1. rutile (TiO2): DFT (r2SCAN) density 4.25 g/cm³, energy above competing phases 14 meV/atom, cohesive energy 6.76 eV/atom [measured: density = 4.2 g/cm³ (rutile, 293 K), cohesive energy = 458 kcal/mol (rutile)]
2. CoZn23Cd8Te32 [No. 111]: r2SCAN+rVV10 formation energy -0.50 eV per atom
3. WC-type NbN [P-6m2], dilute H solute: DFT (PBEsol) heat of solution of H on N's site 2.44 eV, heat of solution of H on N's site at saturation 2.68 eV, change of volume by one atom of H on N's site 0.5 Å³
4. rock-salt ScSb [Fm-3m]: DFT (PBEsol) density 5.67 g/cm³, energy above competing phases -122 meV/atom, states at Fermi level 0.19 per eV per atom
5. InNi2PbO6 [No. 146]: DFT (r2SCAN) net magnetic moment 0.30 μB per atom
6. Mg3TeO6 [No. 148]: hybrid DFT (HSE06) calculated least direct gap 5.42 eV
7. Sn8Mg8Sb15S [No. 5]: HSEsol calculated band gap 0.00 eV
8. Ge5SeS4 [C2/m], (11-1) surface: r2SCAN+rVV10 surface energy 0.30 J/m²
9. Tc2TiSb(311) [No. 225]: r2SCAN+rVV10 work function 3.92 eV
10. ScHf2Sb [Cmcm]: DFT (r2SCAN) volume 22.9 Å³ per atom
11. Al4CdAs4Se [No. 160]: the study of doping limits (r2SCAN, against HSE06's band edges) n-type doping limit below the conduction-band bottom 0.374 eV, p-type doping limit above the valence-band top 0.50 eV
12. HfSe2Br2(001) [No. 12]: r2SCAN+rVV10 ionization potential 5.98 eV
13. Ba2Y2O5 [C2/m]: the study of doping limits (r2SCAN, against HSE06's band edges) p-type doping limit above the valence-band top 0.85 eV
14. Na2ZnS2 [Ibam], (010) surface: HSE06, as a correction to r2SCAN+rVV10 ionisation energy by HSE06 5.32 eV, electron affinity by HSE06 at the most stable face 1.68 eV
15. SnPt7Si2 [No. 139]: DFT (r2SCAN) shear modulus 68 GPa, Young's modulus 185 GPa
16. LaCu2Bi2 [P4/nmm], no spin: r2SCAN+rVV10 density 9.67 g/cm³, cohesive energy 3.87 eV/atom, states at Fermi level 0.27 per eV per atom